[PBEsol] Ti3CN2 [Cmmm]: cell volume per atom = 9.5 Å^3/atom
[MEAM (force field)] CoCu3 [Cmcm]: cell volume per atom = 11.8 Å^3/atom